{"compound": "Ag diffusion along the coincidence interface of Ir(111) with Ti-terminated TiN(111)", "system": "matched at 16:13 surface cells, rotated by 13.9°, TiN strained by 0.8% and 0.8%", "method": "RPBE", "remark": "the same calculation in r2SCAN missed its lab check; an idealized interface; metastable, as the host can rebuild around the defect", "ΔE_seg (reference: most stable solute site in bulk Ir, negative = segregation favored) [eV]": -0.38}
{"compound": "hydroxylated α-cristobalite SiO2(101) (single silanols, 4.9 OH/nm²)", "system": "reaction O-BH2* + NH3 → O-BH(NH2)* + H2 (co-reactant's ligand exchange; following O-H* + BH3 → O-BH2* + H2; the grafted B is bonded to one O of the surface), 1.63 nm² cell", "method": "r²SCAN+rVV10", "saddle-point distance R(B···N) of the bond formed in the reaction [angstrom]": 1.55, "saddle-point distance R(H···O) of the bond formed in the reaction [angstrom]": 1.53, "H···H distance at the TS (bond formation) [angstrom]": 0.82, "saddle-point distance R(N···H) of the bond broken in the reaction [angstrom]": 1.09, "saddle-point distance R(O···H) of the bond broken in the reaction [angstrom]": 1.62, "saddle-point distance R(B···H) of the bond broken in the reaction [angstrom]": 1.57}
{"compound": "MoH2Cp2 adsorbed on Mo/Si-terminated tetragonal MoSi2(110)", "method": "rev-vdW-DF2", "r_max(Mo–H), adsorbate-internal bonds [angstrom]": 1.86}
{"compound": "amorphous In-Ga-Zn-O (In:Ga:Zn = 3:2:1)", "system": "O atom (neighbours Ga at 1.85 Å (which has 4 O), Ga at 1.88 Å (4 O), Zn at 1.96 Å (5 O), In at 2.52 Å (6 O)), defect-free, quenched sample 3, 1 eV broadening, energy scale calibrated to ZnO's measured peak", "method": "r²SCAN with a full core hole", "remark": "such values missed their lab check; a learned potential made the glass", "oxygen K-edge XAS onset (0.25 Mb cross-section threshold) [eV]": 532.62, "center of mass of the O K-edge XAS spectrum between 528 and 548 eV [eV]": 538.88, "O K-edge XAS peak position (1st of 3 peaks) [eV]": 535.9, "O K-edge absorption peak energy (2nd of 3 peaks) [eV]": 538.6, "E_peak (O K-edge absorption, peak 3 of 3) [eV]": 540.2}